First-principles data

At the r2SCAN+rVV10 level, Ga3 S2 Se1 (C2/m, No. 12) (+1.6% biaxial strain in the (010) plane, other dimensions held) shows an electron effective mass of 0.19 m_e.

At the PW91 level, Na3SbO4 (P-43n) (+1% biaxial strain in the (111) plane) shows an electron effective mass of 0.43 m_e.

According to PBE+D3(BJ), S2 Se2 Sn1 Ti1 (P3m1, No. 156) (on the lattice of HfSnS2Se2) (remark: doubtful: the gap is so narrow that the bands may be inverted) has an electron effective mass of 0.68 m_e.

At the TPSS level, LiBrF6 (R-3) (remark: doubtful) shows an electron effective mass of 7.03 m_e.

According to DFT-LDA, a 2D sheet of ordered Sb2Se1.5Te1.5 (-1.5% biaxial strain in its plane) has an electron effective mass of 0.12 m_e.

At the GGA-PBE level, ordered In0.25Ga0.25Al0.5Sb (P1, No. 1) (P1 order with 58% unlike pairs) (remark: doubtful: the gap is so narrow that the bands may be inverted) shows an electron effective mass of 0.02 m_e.

At the GFN1-xTB (tight binding) level, Ge1 Si2 (P-3m1, No. 164) (-2% biaxial strain in the (0001) plane) (remark: doubtful: the gap is so narrow that the bands may be inverted) shows an electron effective mass of 0.32 m_e.

According to DFT-LDA, W4SSe7 (Pm) (+1.2% shear strain between [010] and [001]) (remark: doubtful) has an electron effective mass of 0.44 m_e.

At the DFT-LDA level, a 2D sheet of Sc2 Te3 (+2% uniaxial strain along a shortest lattice vector) (remark: doubtful) shows an electron effective mass of 0.45 m_e.

According to LAK, β-Sn3N4 (P63/m, No. 176) has an electron effective mass of 0.14 m_e.

According to GGA-PBE, β-Li2TiO3 (C2/c) (+1% biaxial strain in the (100) plane) (remark: doubtful) has an electron effective mass of 1.81 m_e.

According to GGA-PBE, S1 Se1 Sn1 (Cc, No. 9) (-1.6% uniaxial strain along [010]) has an electron effective mass of 0.31 m_e.